{"formula": "LiErNiSn", "sg": "F4̄3m, cubic", "xc": "HSE06", "largest spin moment on one atom [μB]": 2.983}
{"formula": "Ca2NiWO6", "sg": "P21/c", "case": "(010) surface, 8.3 Å film", "xc": "r²SCAN+rVV10", "largest spin moment on one atom [μB]": 1.675}
{"formula": "CsRbMnI₆", "sg": "F4̄3m, cubic", "xc": "r²SCAN+rVV10", "largest spin moment on one atom [μB]": 3.682}
{"formula": "NiRhF₆", "sg": "R3̄, rhombohedral", "xc": "MVS", "largest spin moment on one atom [μB]": 1.877}